Computed values

According to ωB97X-D3(BJ), the protonolysis reaction AlH(CH$_3$)$_2$ + CH$_3$C(O)OH → Al(CH$_3$C(O)O)(CH$_3$)$_2$ + H$_2$ in the gas phase has an entropy of activation at 298 K and 1 bar (singlet pathway, from separated reactants) of -181.3 J/(mol K) and a ΔE$_{ZPE}$ (singlet TS minus separated reactants) of -1.9 kJ/mol.

At the ωB97X-D3(BJ) level, the gas-phase oxidative addition WCp2 + PH3 → WH(PH2)Cp2 shows a standard entropy of activation at 298 K (p° = 1 bar) on the triplet surface with respect to infinitely separated reactants of -139.6 J/(mol K) and a zero-point correction to the triplet barrier height measured from the separated reactants of 3.9 kJ/mol.

At the ωB97X-D3(BJ) level, the gas-phase ligand exchange ZnCl2 + SiH(CH3)3 → ZnHCl + SiCl(CH3)3 shows an entropy of activation at 298 K and 1 bar (singlet pathway, from separated reactants) of -144.1 J/(mol K) and a ΔE$_{ZPE}$ (singlet TS minus separated reactants) of 1.0 kJ/mol.

According to ωB97X-D3(BJ), the gas-phase reaction Ni(CH$_2$CHCH$_2$)$_2$ + CH$_3$CH$_2$OH → Ni(CH$_2$CHCH$_2$)(CH$_3$CH$_2$O) + CH$_3$CHCH$_2$ has an entropy of activation at 298 K and 1 bar (singlet pathway, from separated reactants) of -166.3 J/(mol K) and a ΔE$_{ZPE}$ (singlet TS minus separated reactants) of -7.6 kJ/mol.

At the ωB97X-D3(BJ) level, the gas-phase protolysis GeCl4 + H2O2 → GeCl3OOH + HCl shows an entropy of activation at 298 K and 1 bar (singlet pathway, from separated reactants) of -148.9 J/(mol K) and a ΔE$_{ZPE}$ (singlet TS minus separated reactants) of -7.5 kJ/mol.

According to ωB97X-D3(BJ), the gas-phase abstraction Cu(Me-amd) + O → Cu(CH3NC(CH3)NCH2) + OH (Me-amd: N,N'-dimethylacetamidinate) has a standard entropy of activation at 298 K (p° = 1 bar) on the triplet surface with respect to infinitely separated reactants of -142.0 J/(mol K) and a zero-point correction to the triplet barrier height measured from the separated reactants of -8.4 kJ/mol.

According to ωB97X-D3(BJ), the gas-phase abstraction Ir(EtCp)(CO)2 + H → Ir(cyclo[C(CH2CH2)CHCHCHCH])(CO)2 + H2 has a ΔS‡ (298 K, 1 bar, doublet path, vs. separated reactants) of -98.3 J/(mol K) and a ZPVE term in the enthalpy barrier for the doublet channel with respect to infinitely separated reactants of -6.8 kJ/mol.

According to PBE0-D3(BJ), the gas-phase reaction Mo(Me-amd)3 + H2 → MoH(Me-amd)2 + HMe-amd (Me-amd: N,N'-dimethylacetamidinato) (remark: not checked against measurements; oxidative addition wasn't searched) has an activation entropy ΔS‡ at 298 K and 1 bar, elementary step, referenced to the isolated reactants of -124 J/(mol K).

At the ωB97X-D3(BJ) level, CH$_4$ oxidative addition at Ir(Me-amd)(CO)$_2$ forming IrH(Me-amd)(CH$_3$)(CO)$_2$ in the gas phase (Me-amd: N,N'-dimethylacetamidinate) shows an entropy of activation at 298 K and 1 bar (singlet pathway, from separated reactants) of -130.9 J/(mol K) and a ΔE$_{ZPE}$ (singlet TS minus separated reactants) of -3.5 kJ/mol.

At the ωB97X-D3(BJ) level, the gas-phase ligand exchange W((CH3)3CN)2(N(CH3)2)2 + Si2H6 → WH((CH3)3CN)2(N(CH3)2) + CH3N(CH3)SiH2SiH3 shows an entropy of activation at 298 K and 1 bar (singlet pathway, from separated reactants) of -212.7 J/(mol K) and a ΔE$_{ZPE}$ (singlet TS minus separated reactants) of 12.0 kJ/mol.

According to ωB97X-D3(BJ), the gas-phase abstraction Sb(N(CH3)2)3 + NH2 → Sb(CH3NCH2)(N(CH3)2)2 + NH3 has a ΔS‡ (298 K, 1 bar, doublet path, vs. separated reactants) of -134.7 J/(mol K) and a ZPVE term in the enthalpy barrier for the doublet channel with respect to infinitely separated reactants of -0.5 kJ/mol.

According to ωB97X-D3(BJ), the gas-phase ligand exchange SnCl2 + SiH(CH3)3 → SnHCl + SiCl(CH3)3 has an entropy of activation at 298 K and 1 bar (singlet pathway, from separated reactants) of -170.6 J/(mol K) and a ΔE$_{ZPE}$ (singlet TS minus separated reactants) of 1.6 kJ/mol.